Compound, Functional, Remark, Result
a-Ga2O3-ZnO-SnO2-Al2O3 (molar ratio 24.7:38.7:28:8.7), r2SCAN+rVV10, a learned potential made the glass, specific heat capacity in the harmonic approximation at 500 K 0.563 J g⁻¹ K⁻¹; specific heat capacity in the harmonic approximation at 600 K 0.582 J g⁻¹ K⁻¹
amorphous Ge15Te50S35, r2SCAN+rVV10, a learned potential made the glass; the alloy has partly unmixed, specific heat capacity in the harmonic approximation at 500 K 0.283 J g⁻¹ K⁻¹; specific heat capacity in the harmonic approximation at 600 K 0.285 J g⁻¹ K⁻¹
a-Al0.55Hf0.45O0.76N0.65, r2SCAN+rVV10, a learned potential made the glass, specific heat capacity in the harmonic approximation at 100 K 0.129 J g⁻¹ K⁻¹; specific heat capacity in the harmonic approximation at 150 K 0.203 J g⁻¹ K⁻¹; specific heat capacity in the harmonic approximation at 200 K 0.266 J g⁻¹ K⁻¹; specific heat capacity in the harmonic approximation at 250 K 0.317 J g⁻¹ K⁻¹; specific heat capacity in the harmonic approximation at 300 K 0.357 J g⁻¹ K⁻¹; specific heat capacity in the harmonic approximation at 400 K 0.410 J g⁻¹ K⁻¹
a-Zr65N35, DFT-r2SCAN, a learned potential made the glass; some cells are partly ordered, specific heat capacity in the harmonic approximation at 100 K 0.174 J g⁻¹ K⁻¹; specific heat capacity in the harmonic approximation at 150 K 0.241 J g⁻¹ K⁻¹; specific heat capacity in the harmonic approximation at 200 K 0.284 J g⁻¹ K⁻¹; specific heat capacity in the harmonic approximation at 250 K 0.312 J g⁻¹ K⁻¹; specific heat capacity in the harmonic approximation at 300 K 0.331 J g⁻¹ K⁻¹; specific heat capacity in the harmonic approximation at 400 K 0.354 J g⁻¹ K⁻¹
amorphous Ge17Se74Te9, r2SCAN+rVV10, a learned potential made the glass, specific heat capacity in the harmonic approximation at 100 K 0.214 J g⁻¹ K⁻¹; specific heat capacity in the harmonic approximation at 150 K 0.252 J g⁻¹ K⁻¹; specific heat capacity in the harmonic approximation at 200 K 0.272 J g⁻¹ K⁻¹; specific heat capacity in the harmonic approximation at 250 K 0.282 J g⁻¹ K⁻¹; specific heat capacity in the harmonic approximation at 300 K 0.288 J g⁻¹ K⁻¹; specific heat capacity in the harmonic approximation at 400 K 0.294 J g⁻¹ K⁻¹
a-Zn0.56Sn0.44O1.44, r2SCAN+rVV10, a learned potential made the glass, specific heat capacity in the harmonic approximation at 500 K 0.492 J g⁻¹ K⁻¹; specific heat capacity in the harmonic approximation at 600 K 0.507 J g⁻¹ K⁻¹
amorphous Fe63Cr27B10, DFT-r2SCAN, a learned potential made the glass, specific heat capacity in the harmonic approximation at 500 K 0.475 J g⁻¹ K⁻¹; specific heat capacity in the harmonic approximation at 600 K 0.481 J g⁻¹ K⁻¹
a-ZnO-SiO2-SnO2 (molar ratio 75:17:8), r2SCAN+rVV10, a learned potential made the glass, specific heat capacity in the harmonic approximation at 100 K 0.234 J g⁻¹ K⁻¹; specific heat capacity in the harmonic approximation at 150 K 0.332 J g⁻¹ K⁻¹; specific heat capacity in the harmonic approximation at 200 K 0.408 J g⁻¹ K⁻¹; specific heat capacity in the harmonic approximation at 250 K 0.464 J g⁻¹ K⁻¹; specific heat capacity in the harmonic approximation at 300 K 0.507 J g⁻¹ K⁻¹; specific heat capacity in the harmonic approximation at 400 K 0.563 J g⁻¹ K⁻¹
"a-Ta2O5-TiO2-SiO2 (21.7 mol% TiO2 and 11.7 mol% SiO2, balance Ta2O5)", r2SCAN+rVV10, a learned potential made the glass, specific heat capacity in the harmonic approximation at 100 K 0.136 J g⁻¹ K⁻¹; specific heat capacity in the harmonic approximation at 150 K 0.201 J g⁻¹ K⁻¹; specific heat capacity in the harmonic approximation at 200 K 0.252 J g⁻¹ K⁻¹; specific heat capacity in the harmonic approximation at 250 K 0.292 J g⁻¹ K⁻¹; specific heat capacity in the harmonic approximation at 300 K 0.322 J g⁻¹ K⁻¹; specific heat capacity in the harmonic approximation at 400 K 0.362 J g⁻¹ K⁻¹
a-Te89In11, r2SCAN+rVV10, a learned potential made the glass, specific heat capacity in the harmonic approximation at 500 K 0.196 J g⁻¹ K⁻¹; specific heat capacity in the harmonic approximation at 600 K 0.197 J g⁻¹ K⁻¹
a-B0.58C0.08N0.29H0.05 (2.771 g/cm3), r2SCAN+rVV10, a learned potential made the glass, specific heat capacity in the harmonic approximation at 100 K 0.114 J g⁻¹ K⁻¹; specific heat capacity in the harmonic approximation at 150 K 0.284 J g⁻¹ K⁻¹; specific heat capacity in the harmonic approximation at 200 K 0.489 J g⁻¹ K⁻¹; specific heat capacity in the harmonic approximation at 250 K 0.698 J g⁻¹ K⁻¹; specific heat capacity in the harmonic approximation at 300 K 0.893 J g⁻¹ K⁻¹; specific heat capacity in the harmonic approximation at 400 K 1.22 J g⁻¹ K⁻¹
a-S39Sb33Te17Ag11, r2SCAN+rVV10, a learned potential made the glass, specific heat capacity in the harmonic approximation at 100 K 0.204 J g⁻¹ K⁻¹; specific heat capacity in the harmonic approximation at 150 K 0.240 J g⁻¹ K⁻¹; specific heat capacity in the harmonic approximation at 200 K 0.258 J g⁻¹ K⁻¹; specific heat capacity in the harmonic approximation at 250 K 0.268 J g⁻¹ K⁻¹; specific heat capacity in the harmonic approximation at 300 K 0.274 J g⁻¹ K⁻¹; specific heat capacity in the harmonic approximation at 400 K 0.281 J g⁻¹ K⁻¹
a-Al2O3-ZrO2-La2O3-TiO2 (molar ratio 43.8:26.6:12.5:17.2), r2SCAN+rVV10, a learned potential made the glass, specific heat capacity in the harmonic approximation at 100 K 0.193 J g⁻¹ K⁻¹; specific heat capacity in the harmonic approximation at 150 K 0.312 J g⁻¹ K⁻¹; specific heat capacity in the harmonic approximation at 200 K 0.411 J g⁻¹ K⁻¹; specific heat capacity in the harmonic approximation at 250 K 0.489 J g⁻¹ K⁻¹; specific heat capacity in the harmonic approximation at 300 K 0.548 J g⁻¹ K⁻¹; specific heat capacity in the harmonic approximation at 400 K 0.628 J g⁻¹ K⁻¹
a-B58N19Si23 (2.611 g/cm3), r2SCAN+rVV10, a learned potential made the glass, specific heat capacity in the harmonic approximation at 500 K 1.25 J g⁻¹ K⁻¹; specific heat capacity in the harmonic approximation at 600 K 1.34 J g⁻¹ K⁻¹
amorphous Ge24Te44S32, r2SCAN+rVV10, a learned potential made the glass; the alloy has partly unmixed, specific heat capacity in the harmonic approximation at 500 K 0.290 J g⁻¹ K⁻¹; specific heat capacity in the harmonic approximation at 600 K 0.292 J g⁻¹ K⁻¹
a-Sn0.53In0.47O1.765, r2SCAN+rVV10, a learned potential made the glass, specific heat capacity in the harmonic approximation at 100 K 0.158 J g⁻¹ K⁻¹; specific heat capacity in the harmonic approximation at 150 K 0.233 J g⁻¹ K⁻¹; specific heat capacity in the harmonic approximation at 200 K 0.291 J g⁻¹ K⁻¹; specific heat capacity in the harmonic approximation at 250 K 0.335 J g⁻¹ K⁻¹; specific heat capacity in the harmonic approximation at 300 K 0.366 J g⁻¹ K⁻¹; specific heat capacity in the harmonic approximation at 400 K 0.405 J g⁻¹ K⁻¹
a-Ge34Te30Ga20Se16, r2SCAN+rVV10, a learned potential made the glass, specific heat capacity in the harmonic approximation at 500 K 0.274 J g⁻¹ K⁻¹; specific heat capacity in the harmonic approximation at 600 K 0.275 J g⁻¹ K⁻¹
a-ZnO-HfO2 (molar ratio 75:25), r2SCAN+rVV10, a learned potential made the glass, specific heat capacity in the harmonic approximation at 100 K 0.186 J g⁻¹ K⁻¹; specific heat capacity in the harmonic approximation at 150 K 0.263 J g⁻¹ K⁻¹; specific heat capacity in the harmonic approximation at 200 K 0.321 J g⁻¹ K⁻¹; specific heat capacity in the harmonic approximation at 250 K 0.363 J g⁻¹ K⁻¹; specific heat capacity in the harmonic approximation at 300 K 0.393 J g⁻¹ K⁻¹; specific heat capacity in the harmonic approximation at 400 K 0.430 J g⁻¹ K⁻¹
amorphous Al92Si8 oxide, r2SCAN+rVV10, a learned potential made the glass, specific heat capacity in the harmonic approximation at 100 K 0.213 J g⁻¹ K⁻¹; specific heat capacity in the harmonic approximation at 150 K 0.387 J g⁻¹ K⁻¹; specific heat capacity in the harmonic approximation at 200 K 0.544 J g⁻¹ K⁻¹; specific heat capacity in the harmonic approximation at 250 K 0.675 J g⁻¹ K⁻¹; specific heat capacity in the harmonic approximation at 300 K 0.779 J g⁻¹ K⁻¹; specific heat capacity in the harmonic approximation at 400 K 0.923 J g⁻¹ K⁻¹
amorphous As30Ge11Si11Te48, r2SCAN+rVV10, a learned potential made the glass, specific heat capacity in the harmonic approximation at 500 K 0.258 J g⁻¹ K⁻¹; specific heat capacity in the harmonic approximation at 600 K 0.259 J g⁻¹ K⁻¹
a-B0.45N0.45H0.1 (2.559 g/cm3), r2SCAN+rVV10, a learned potential made the glass, specific heat capacity in the harmonic approximation at 100 K 0.148 J g⁻¹ K⁻¹; specific heat capacity in the harmonic approximation at 150 K 0.316 J g⁻¹ K⁻¹; specific heat capacity in the harmonic approximation at 200 K 0.503 J g⁻¹ K⁻¹; specific heat capacity in the harmonic approximation at 250 K 0.690 J g⁻¹ K⁻¹; specific heat capacity in the harmonic approximation at 300 K 0.866 J g⁻¹ K⁻¹; specific heat capacity in the harmonic approximation at 400 K 1.17 J g⁻¹ K⁻¹
"a-Al2O3-SiO2 (30.5 mol% SiO2, balance Al2O3)", r2SCAN+rVV10, a learned potential made the glass, specific heat capacity in the harmonic approximation at 100 K 0.223 J g⁻¹ K⁻¹; specific heat capacity in the harmonic approximation at 150 K 0.393 J g⁻¹ K⁻¹; specific heat capacity in the harmonic approximation at 200 K 0.545 J g⁻¹ K⁻¹; specific heat capacity in the harmonic approximation at 250 K 0.672 J g⁻¹ K⁻¹; specific heat capacity in the harmonic approximation at 300 K 0.774 J g⁻¹ K⁻¹; specific heat capacity in the harmonic approximation at 400 K 0.917 J g⁻¹ K⁻¹
Co66Si20B14 metallic glass, DFT-r2SCAN, a learned potential made the glass, specific heat capacity in the harmonic approximation at 500 K 0.509 J g⁻¹ K⁻¹; specific heat capacity in the harmonic approximation at 600 K 0.519 J g⁻¹ K⁻¹
W57Si31Nb12 metallic glass, DFT-r2SCAN, a learned potential made the glass, specific heat capacity in the harmonic approximation at 100 K 0.113 J g⁻¹ K⁻¹; specific heat capacity in the harmonic approximation at 150 K 0.145 J g⁻¹ K⁻¹; specific heat capacity in the harmonic approximation at 200 K 0.164 J g⁻¹ K⁻¹; specific heat capacity in the harmonic approximation at 250 K 0.175 J g⁻¹ K⁻¹; specific heat capacity in the harmonic approximation at 300 K 0.181 J g⁻¹ K⁻¹; specific heat capacity in the harmonic approximation at 400 K 0.189 J g⁻¹ K⁻¹